Simulation summary

crystal & system & method & remark & result \\
\hline
germanium & nitrogen-vacancy pair (NGe–VGe), net magnetization 1 μB (q = 0), 0 μB (q = -1) & HISS & the spin is unsure; this method missed its lab check & charge-state transition level (0/−) referenced to the VBM 0.39 eV; charge-state transition level (0/−) under the CBM 0.67 eV \\
gaseous IrMe(CO)3 & name: tricarbonyl(methyl)iridium & ωB97M-V//ωB97X-D3(BJ) & not checked against measurements & vertical IE 8.43 eV; ionization energy (adiabatic) 8.24 eV; EA_vert 1.01 eV; AEA 1.18 eV; vertical detachment energy (VDE) of the anion 1.31 eV \\